DFT results

r²SCAN with HSE06 band edges predicts that Mg_{Si} in wurtz-stannite MgCu₂SiSe₄ (defect formation energy minimized over growth conditions) has a defect formation enthalpy with the Fermi energy at midgap of 1.12 eV. DFT (r2SCAN) predicts that the (21-34) surface of Sc3GaO6 [R-3] (ending in Sc2O3 over Sc2Ga2O6, from the bulk band edges) has an E_vac − E_VBM of 6.36 eV. DFT (r2SCAN) gives the (101) surface of BaRuRhGe2 [I-4m2] (ending in Ge over Rh) a work function of 4.15 eV. DFT (r2SCAN) gives the (110) surface plane of permingeatite (Cu₃SbSe₄) (outermost layer half a plane of Se, subsurface CuSbSe₂) a work function of 5.23 eV. r²SCAN+rVV10 predicts that SnNaP [P6₃mc] has an E_exf of 65.7 meV/Å^2, an E_exf of 287 meV atom⁻¹, a ΔV_vac across the monolayer of 2.86 eV and a layer height h from lowest to highest nucleus of 2.87 Å. DFT (r2SCAN) gives a neutral Ca vacancy in CaMg2As2 [P-3m1] (Ca-rich) a formation energy E_f of 4.96 eV. r²SCAN+rVV10 with HSE06 band edges predicts that orthorhombic germanium(II) sulfide [Pnma] has a p-type pinning level above the valence band edge of -0.30 eV and an n-type doping limit (E_CBM − E_F) of 0.60 eV. DFT (r2SCAN) predicts that Ru₃ThC [Pm3̄m] has an atomic volume of 14.9 Å3/atom. DFT (r2SCAN) gives the (101) surface of TbRh2Si2 [I4/mmm] (ending in half a plane of Tb over Rh) a mean tensile surface stress (τ_11 + τ_22)/2 of 0.4 N/m. DFT (r2SCAN) gives WC-type zirconium monotelluride a D(E_F) with spin-orbit interaction of 0.12 per eV per atom. hybrid DFT (HSE06) gives Si on B's site in LiGeBO4 [I-4] a transition level (+/−) above E_v of 5.18 eV and a transition level (+/−) below E_c of 1.60 eV. r²SCAN+rVV10 predicts that the (110) surface plane of SnGeS₃ [P2₁/c] (outermost layer Sn, subsurface S) has an outward relaxation of surface Sn atoms relative to the slab center of -0.20 Å. hybrid DFT (HSE06) predicts that Liᵢ in anosovite-type tritantalum pentanitride has a donor level (+/0) above E_v of 2.24 eV and a donor level (+/0) below E_c of 0.00 eV. DFT (r2SCAN) predicts that the (112) surface plane of FeLa₂BaS₅ [I4/mcm] (outermost layer half a plane of Fe₂S₂, subsurface S) has an outward relaxation of surface S atoms relative to the slab center of -0.21 Å and an outward relaxation of surface Fe atoms relative to the slab center of -0.43 Å. DFT (r2SCAN) gives the (101) surface plane of Pt₃NiMg₄ [I4/mmm] (outermost layer Ni, subsurface Mg) a work function of 4.25 eV. DFT (r2SCAN) predicts that the (101) surface plane of AlCu₃ [I4/mmm] (outermost layer Cu, subsurface Cu and Al and, on the other side, outermost layer Cu, subsurface Al) has an avg. surface energy γ_s of 1.89 J/m² and a mean direction-averaged surface stress (tensile positive) of 0.9 N/m.